Calculated properties

2H-SnS2, +2% (0001) biaxial strain by PBE+D3(BJ) => calculated band gap 1.01 eV; vs measured: SnS2 (P-3m1): band gap 2.28 eV (single crystal, p-type, halogen-free vapor transport, 5% excess sulfur)
CdSnO2 in P4mm by HSE06 => calculated band gap 1.28 eV
As2SeTe2 in R-3m by PBE+D3(BJ) => calculated band gap 0.21 eV; vs measured: As2SeTe2 (amorphous): optical gap 1.2 eV (absorption gap extrapolated to 0 K)
MnFe in Pm-3m by MS2 => calculated band gap 0.00 eV